SiSe2 (P-4m2); r2SCAN+D3(BJ) (remark: doubtful: differences from other cells or methods may come from unequal k-meshes, smearings or other settings); effective mass of electrons: 1.06 m0
Cd2Hg2ZnSe2S3 (Cm); PBEsol+D3 (remark: doubtful: the gap is so narrow that the bands may be inverted); effective mass of electrons: 0.04 m0
CsSnBiI6 (P-31c); r2SCAN meta-GGA; effective mass of electrons: 0.66 m0
CuAg3Zn2Si2S8 (C2); r2SCAN meta-GGA; effective mass of electrons: 0.22 m0
LuScS2Br2 (Pmm2); optB88-vdW; effective mass of electrons: 1.61 m0
InGaSe3 (Cmc21); r2SCAN+D3(BJ); effective mass of electrons: 0.15 m0
SrAgSbSe3 (P21/m); r2SCAN meta-GGA; effective mass of electrons: 0.25 m0
Hf3ZrS2Se6 (Pm), sheet, 2 layers; HISS; effective mass of electrons: 0.40 m0
Fr2Pd3Te4 (Fmmm); r2SCAN meta-GGA; effective mass of electrons: 0.63 m0
FeWO4Cl (P4/nmm), atomically thin sheet, 2 layers; r2SCAN+rVV10 (remark: not the ground state); effective mass of electrons: 1.28 m0
TaVP2O10 (P4mm); vdW-DF3-opt2; effective mass of electrons: 1.63 m0
Mg2SiGeO6 (Cm); GGA-PBEsol; effective mass of electrons: 0.38 m0
KLiMnCl6 (P312); EV93 (remark: doubtful); effective mass of electrons: 6.75 m0
Sr3CoC3N3 (P63/m); r2SCAN+rVV10; effective mass of electrons: 0.86 m0
BiSeBr (P3m1), atomically thin sheet, 1 layer; r2SCAN+D3(BJ); effective mass of electrons: 0.23 m0
Zn3AsPO8 (P1); vdW-DF-cx; effective mass of electrons: 0.39 m0
Ca6HfSe2S6 (Fm-3m); HSE06 hybrid DFT; effective mass of electrons: 0.54 m0
CdGaSbSe (R3m); r2SCAN meta-GGA; effective mass of electrons: 0.05 m0
MnRhCl6 (C2); r2SCAN+rVV10 (remark: doubtful: the gap is so narrow that the bands may be inverted); effective mass of electrons: 2.33 m0
CaMg3Ge8O20 (Pm); r2SCAN meta-GGA; effective mass of electrons: 0.33 m0
LaBiO4 (I41/a); GGA-PBEsol; effective mass of electrons: 0.41 m0
Ba4SnS5 (I4/m); SCAN (remark: doubtful); effective mass of electrons: 0.30 m0
BaTa2Se5S (Cm); GGA-PBEsol (remark: doubtful); effective mass of electrons: 1.09 m0
YIn2GaAl3N7 (Cm); r2SCAN meta-GGA; effective mass of electrons: 0.24 m0
ordered GaSe0.75S0.25 (Pmc21); r2SCAN+D4; effective mass of electrons: 0.28 m0
LaY2In3Se6 (C2/m); optPBE-vdW (remark: doubtful); effective mass of electrons: 0.89 m0
ScGaAlP3 (C222); r2SCAN meta-GGA; effective mass of electrons: 0.55 m0
NaTaOCl4 (C2/m); MVS (remark: doubtful); effective mass of electrons: 1.51 m0
BaPbHfZrO6 (F-43m); SCAN; effective mass of electrons: 0.38 m0
AgCd2AlS4 (I-42m); HSE03; effective mass of electrons: 0.21 m0
ordered AlP0.4As0.6 (C2); r2SCAN meta-GGA (remark: doubtful); effective mass of electrons: 0.32 m0
Sc2Ge2O7 (P21/c); r2SCAN meta-GGA; effective mass of electrons: 0.62 m0